DFT results

formula & symmetry & system & method & remark & result \\
\hline
gallium monoarsenide (GaAs) & F-43m, no. 216 & P_As at the Ga core of the perfect 60° dislocation, Burgers vector 1/2⟨110⟩, line along ⟨110⟩, glide plane (111), core structure: glide set, with a 5/7 ring and a single period, one defect per 16.0 Å of line & r²SCAN & this method missed its lab check in Si & defect–dislocation binding energy at EF = EV + 0.16 eV, positive for attraction 0.13 eV; defect–dislocation binding energy at EF = EV + 0.72 eV, positive for attraction 0.13 eV \\
elemental silicon (Si) & Fd-3m, no. 227 & substitutional S on the Si site at a perfect 60° dislocation, Burgers vector 1/2⟨110⟩, line along ⟨110⟩, glide plane (111), core structure: glide set, with a 5/7 ring and its core atoms paired along the line, one defect per 15.4 Å of line & r²SCAN & this method missed its lab check & binding energy to the dislocation in charge state 0 (positive = attractive) 1.95 eV \\
germanium (Ge) & Fd-3m, no. 227 & Co interstitial at the 90° Shockley partial dislocation, Burgers vector 1/6⟨112⟩, line along ⟨110⟩, glide plane (111), core structure: glide set, with the double-period reconstruction, one defect per 16.1 Å of line & HSE06 on r2SCAN geometries & the same calculation in r2SCAN missed its lab check in Si; an electronic state is unsure & binding energy to the dislocation (positive = attractive) for a mid-gap Fermi level, charge state -1 at the core and +1 in the bulk 0.29 eV; binding energy to the dislocation in charge state +1 (positive = attractive) 0.14 eV; binding energy to the dislocation in charge state 0 (positive = attractive) 0.74 eV \\
gallium monophosphide (GaP) & F-43m, no. 216 & Ga-site As at the Ga core of the 90° Lomer dislocation, Burgers vector 1/2⟨110⟩, line along ⟨110⟩, glide plane (001), core structure: 5/7 ring, one defect per 15.4 Å of line & HSE06 on r2SCAN geometries & the same calculation in r2SCAN missed its lab check in Si; the crystal between the cell's cores is strongly sheared & binding energy to the dislocation in charge state 0 (positive = attractive) 1.76 eV \\
carborundum (SiC) & F-43m, no. 216 & Ta substituting for Si at the C core of a 30° Shockley partial, Burgers vector 1/6⟨112⟩, line along ⟨110⟩, glide plane (111), core structure: glide set, with its core atoms paired along the line, one defect per 12.3 Å of line & HSE06 on r2SCAN geometries & the same calculation in r2SCAN missed its lab check in Si & defect–dislocation binding energy at EF = EV + 0.53 eV, positive for attraction 0.95 eV; defect–dislocation binding energy at EF = EV + 2.23 eV, positive for attraction 1.89 eV \\
aluminium nitride (AlN) & P63mc, no. 186 & interstitial O at the ⟨a+c⟩ mixed TD, 1/3⟨11-23⟩ dislocation on (1-100), line parallel to [0001], energetically preferred core among those found, defect–defect distance along the line 10.0 Å & r²SCAN & this method missed its lab check in Si; may not be converged with the cell's size & defect–dislocation binding energy at EF = EV + 0.9 eV, positive for attraction 4.76 eV; defect–dislocation binding energy at EF = EV + 3.58 eV, positive for attraction 5.66 eV \\
indium monophosphide (InP) & F-43m, no. 216 & substitutional Fe on the In site at the In-core 30° Shockley partial, Burgers vector 1/6⟨112⟩, line along ⟨110⟩, glide plane (111), core structure: glide set, with its core atoms paired along the line, one defect per 16.7 Å of line & HSE06 on r2SCAN geometries & the same calculation in r2SCAN missed its lab check in Si; includes the potential of a charged line, which depends on the cell & defect–dislocation binding energy at EF = EV + 0.83 eV, positive for attraction 0.80 eV; defect–dislocation binding energy at EF = EV + 1.33 eV, positive for attraction -0.08 eV \\
C & Fd-3m & interstitial O at the 90° Shockley partial, Burgers vector 1/6⟨112⟩, line along ⟨110⟩, glide plane (111), core structure: glide set, with the double-period reconstruction, one defect per 10.1 Å of line & HSE06 on r2SCAN geometries & the same calculation in r2SCAN missed its lab check in Si & defect–dislocation binding energy at EF = EV + 0.01 eV, positive for attraction 5.84 eV; defect–dislocation binding energy at EF = EV + 4.81 eV, positive for attraction 5.84 eV \\